DFT results

* C2H6Cl2SO (P21), at 4 GPa: HSE06+D3(BJ) computed band-gap energy 3.7 eV
* La<sub>3</sub>TaS<sub>7</sub> (Cmcm): N12-SX computed band-gap energy 2.1 eV
* ordered Hf<sub>0.75</sub>Zr<sub>0.25</sub>O<sub>2</sub> (Amm2), biaxially strained by +3% in the (001) plane, cell otherwise fixed: r²SCAN+D3(BJ)-ATM computed band-gap energy 4.5 eV
* As5P, sheet, +1.5% biaxial strain in its plane: DFT-HSE06 (remark: doubtful: the k-points may have missed a band edge, or a crossing of bands) computed band-gap energy 1.0 eV
* Sc2H2FBr3 (P3m1), +4.5% shear strain between [11-20] and [0001]: r²SCAN+D3(BJ) computed band-gap energy 3.2 eV
* Hf<sub>2</sub>ZnAl (Pmmm): HSE12 computed band-gap energy 0.0 eV
* Fe<sub>2</sub>PtPd<sub>2</sub>Ni<sub>2</sub> (C2/m): TM computed band-gap energy 0.0 eV
* In<sub>7</sub>GaSe<sub>4</sub>S<sub>4</sub> (P3m1): B1WC computed band-gap energy 1.3 eV
* Hg<sub>2</sub>Mg<sub>3</sub>S<sub>4</sub>Se (R3m), [11-20]–[0001] shear strain: +3%: DFT-PBEsol computed band-gap energy 0.5 eV
* Rb<sub>2</sub>GeCl<sub>4</sub> (C2/m): DFT-r2SCAN computed band-gap energy 3.0 eV
* MgZn<sub>3</sub>S<sub>2</sub>Te<sub>2</sub> (R3m): DFT-HSE06 computed band-gap energy 1.4 eV
* Ba<sub>2</sub>Ca<sub>2</sub>SbBiSe (I4mm): vdW-DF-cx computed band-gap energy 0.9 eV